Simulation summary

germanium-I, (111) surface, 10.0 Å thick hydrogen-passivated film by PBE => calculated direct gap E$_g$,dir 0.348 eV
W2Ni3Si [P63/mmc], Nb substituting for W, 25% Nb by LDA => near-Fermi-level density of states (DOS, window half-width ≈ 0.4 eV) 1.061 states/eV per atom
SnSSe [C2/m, monoclinic], ultrathin sheet, layer count 3 by LAK => E$_{vac}$ − E$_{VBM}$ 6.48 eV
PdPtSi$_2$ [Pmn2$_1$, orthorhombic], (100) surface, 3.6 Å thick film by revPBE (remark: doubtful: it includes the strain energy of another functional's geometry) => surface energy γ 1.08 J m⁻²
Ti$_2$Ta$_2$Si$_3$Ge [Pm, monoclinic], $\mathrm{As_{Ge}}$ center, 1 in every 4 substituted by r²SCAN => cell length a 4.682 Å, b-axis length 3.527 Å, lattice parameter c 7.572 Å, avg. dopant–NN distance (8 neighbors) 2.762 Å, lattice volume change on a per-atom basis -0.060 %
LiH2N [Fddd] by PBE => cell length a 6.822 Å, b-axis length 7.327 Å, lattice parameter c 10.53 Å
LuScGeSiO$_7$ [P1, triclinic] by PBE (remark: doubtful: it includes the strain energy of another functional's geometry) => formation energy -2.81 eV atom⁻¹
CoCu [P$\bar{6}$m2, hexagonal], (11$\bar{2}$0) surface, 4.9 Å thick film by SevenNet-l3i5 (machine-learned potential) => surface energy γ 1.89 J m⁻²
RuCoNiCu [I$\bar{4}$m2, tetragonal], (100) surface, 7.1 Å thick film by r²SCAN => near-Fermi-level density of states (DOS, window half-width ≈ 0.2 eV) 1.458 states/eV per atom
InAl3As2Sb2 [Pm] by RPBE => directional harmonic mean hole mass ⟨1/m$_h$*⟩⁻¹ 0.190 m0
HfTiZr$_3$N$_5$ [Imm2, orthorhombic] by PBE => near-Fermi-level density of states (DOS, window half-width ≈ 0.4 eV) 0.351 states/eV per atom
SnZnSe$_2$ [R3m, rhombohedral], ultrathin sheet, layer count 2 by GLLB-SC => calculated bandgap 1.30 eV
B2 nickel monoaluminide, (110) surface, 6.1 Å thick film by PBE => average nearest-neighbor distance 2.463 Å, film thickness (nucleus to nucleus) 4.269 Å, shortest interatomic distance d$_{min}$ 2.416 Å
MoPI [P6$_3$mc, hexagonal], $\mathrm{Te_{I}}$ center, 1 in every 8 substituted by rev-vdW-DF2 => near-Fermi-level density of states (DOS, window half-width ≈ 0.4 eV) 0.283 states/eV per atom
beta-trigermanium tetranitride [P6$_3$/m, hexagonal], (0001) surface, 6.2 Å thick film by PBEsol (remark: doubtful: it includes the strain energy of another functional's geometry) => surface energy γ 2.01 J m⁻²
NbWMo2Se8 [P-6m2] by r2SCAN+D3(BJ) => near-Fermi-level density of states (DOS, window half-width ≈ 0.4 eV) 0.223 states/eV per atom
rock-salt YN [Fm-3m], (001) surface, 14.6 Å film by LAK => electron affinity (EA) 2.71 eV
In$_2$GaAl$_3$As$_6$ [C2/m, monoclinic] by PBE => near-Fermi-level density of states (DOS, window half-width ≈ 0.4 eV) 0.359 states/eV per atom
NaAgCl$_2$ [P3m1, trigonal], $\mathrm{Zn_{Ag}}$ center (site 2 of 3), 1 in every 9 substituted by LDA (remark: doubtful: the moment doesn't fit the electron count, so bands are partly filled on this k-mesh) => net spin magnetisation per cell 0.778 μB, maximum site-projected spin moment 0.330 μB
MgHg$_2$ [I4/mmm, tetragonal], (100) surface, 9.5 Å thick film by PBE (remark: doubtful) => near-Fermi-level density of states (DOS, window half-width ≈ 0.2 eV) 0.315 states/eV per atom
AsP, $\mathrm{As_{P}}^{0}$ center (site 3 of 3) in a sheet, calculated in a cell of 36 atoms by PBEsol => calculated largest eigenvalue gap in the neighborhood of the Fermi level 0.485 eV, calculated energy gap between occupied and unoccupied states 0.485 eV
PbBi$_2$Te$_4$ [R3m, rhombohedral], ultrathin sheet, 1-layer slab by r²SCAN (remark: doubtful: it includes the strain energy of another functional's geometry) => formation energy -0.29 eV atom⁻¹
EuGeN$_2$ [P3m1, trigonal], (11$\bar{2}$0) surface, 3.5 Å thick film by PBEsol (remark: doubtful) => near-Fermi-level density of states (DOS, window half-width ≈ 0.2 eV) 0.841 states/eV per atom, near-E$_F$ spin polarization 80.45 %
beta-NaFeO2-type magnesium silicon nitride, (100) surface, 7.9 Å thick film by PBEsol => average nearest-neighbor distance 1.766 Å, film thickness (nucleus to nucleus) 6.346 Å, shortest interatomic distance d$_{min}$ 1.647 Å